Simulation summary

| Formula | Symmetry | System | Functional | Remark | Energy of formation [eV] |
|---|---|---|---|---|---|
| Ba2AgCu | P-1 | neutral C at an interstitial site, 32-atom supercell, elemental reference states | r²SCAN+SOC | doubtful: it includes the strain energy of another functional's geometry | 1.31 |